The etch step (*Ge)(*Si)(*SiF)SiF + F2(g) → (*Si)(*SiF)SiF2 + *GeF (F2 breaking the Si-Ge back bond; Ge in place of one of the site's Si neighbours) on F/Si(100)-(2×1) with F-Si-Si-F dimers (lateral cell size: 1.18 nm²) was studied in r2SCAN+rVV10 (remark: its k-points omit Γ, so the gap may be too wide), where its slab HOMO energy vs. vacuum before the reaction step equals -6.75 eV, its E_LUMO (slab, before reaction, vs. vacuum) equals -5.32 eV, its slab HOMO energy vs. vacuum after reaction, with any gas-phase product removed equals -6.99 eV and its bottom of the slab's unoccupied states relative to vacuum at the end of the step, with any evolved gas removed equals -5.35 eV.
The etch step COF2(g) → COF (on 1 Al and 1 O) + F (on 1 Al) (COF2 breaking its C-F bond) on Al₂O₃(11̄02) (α phase, clean surface) (lateral cell size: 1.22 nm²) was studied in r2SCAN+rVV10, where its slab HOMO energy vs. vacuum before the reaction step equals -6.57 eV, its E_LUMO (slab, before reaction, vs. vacuum) equals -1.81 eV and its dipole change Δμ per cell along the outward surface normal (adsorbed-product state minus starting surface) equals -0.32 e Å.
Within r2SCAN+rVV10, the reaction F* + H* → HF(g) (recombinative desorption) at facing atoms of two dimer rows (Si-F and Ge-H) on otherwise H-covered Si(001)-2×1 (2.36 nm² cell) (remark: a state with two lone dangling bonds may have a lower, spin-polarized form; its k-points omit Γ, so the gap may be too wide) is found to have a slab HOMO energy vs. vacuum after reaction (any gas-phase product removed) of -5.12 eV and a position of the reacted slab's lowest empty electronic state relative to E_vac after release of any product gas of -4.10 eV.
The reaction Si-O-H* + AlMe3 → Si-O-AlMe2* + CH4 (next cycle's ligand exchange; following O-H* + SiCl4 → O-SiCl3* + HCl and then O-SiCl3* + H2O → O-SiCl2(OH)* + HCl and then O-SiCl2(OH)* + H2O → O-SiCl(OH)2* + HCl and then O-SiCl(OH)2* + H2O → O-Si(OH)3* + HCl; the grafted Si is bonded to one O of the surface) on OH-terminated α-cristobalite SiO₂(101) with 4.9 OH nm⁻² as single silanols (computational cell spanning 1.63 nm^2) was studied in r2SCAN+rVV10, where its slab HOMO energy vs. vacuum before reaction equals -7.95 eV, its pre-reaction slab LUMO (vs. vacuum) equals -1.39 eV and its change in the slab's outward dipole per supercell on going from the initial surface to the saddle point equals 0.01 e Å.
The etch step *In + *OH + HF(g) + H2O(g) → *In-F + H2O(g) + H2O(g) (HF turning OH into H2O, with H2O as the proton's relay) on bixbyite In₂O₃(111) hydroxylated with 3.4 bridging OH nm⁻² (lateral cell size: 1.78 nm²) was studied in r2SCAN+rVV10, where its slab HOMO energy vs. vacuum before the reaction step equals -5.77 eV, its E_LUMO (slab, before reaction, vs. vacuum) equals -4.04 eV, its slab HOMO energy vs. vacuum after reaction, with any gas-phase product removed equals -6.02 eV and its bottom of the slab's unoccupied states relative to vacuum at the end of the step, with any evolved gas removed equals -4.28 eV.
The reaction O-H* + Ge2H6 → O-GeH3* + GeH4 (first ligand exchange; GeH3 = germyl) on hydroxylated HfO₂(1̄11) of the monoclinic phase, with 2.3 terminal and 2.3 bridging OH groups per nm² (computational cell spanning 1.31 nm^2) was studied in r2SCAN+rVV10, where its slab HOMO energy vs. vacuum before reaction equals -7.02 eV, its pre-reaction slab LUMO (vs. vacuum) equals -2.18 eV, its slab HOMO energy vs. vacuum after reaction (any gas-phase product removed) equals -6.76 eV and its position of the reacted slab's lowest empty electronic state relative to E_vac after release of any product gas equals -2.05 eV.
The etch step *AsH + HCl(g) → Cl (on 1 Ga) + *AsH-H (HCl splitting its H-Cl bond; once the site has reacted with 1 HCl) on bare GaAs(110) (1.35 nm² cell) was studied in r2SCAN+rVV10 (remark: its k-points omit Γ, so the gap may be too wide), where its slab HOMO energy vs. vacuum before the reaction step equals -5.76 eV and its E_LUMO (slab, before reaction, vs. vacuum) equals -4.06 eV.
Within r2SCAN+rVV10, the reaction H2O(g) + Cl* → OH* + HCl(g) (exchange with a surface group; the molecule's H atom bonds to the surface group's Cl atom, and the rest of the molecule stays on the surface) at a surface Ga atom on otherwise clean GaN(11-20) (a neighbouring N bears H, 1.14 nm² cell) (remark: its k-points omit Γ, so the gap may be too wide) is found to have a slab HOMO energy vs. vacuum before reaction of -6.31 eV, a pre-reaction slab LUMO (vs. vacuum) of -3.51 eV, a slab HOMO energy vs. vacuum after reaction (any gas-phase product removed) of -6.08 eV and a position of the reacted slab's lowest empty electronic state relative to E_vac after release of any product gas of -3.36 eV.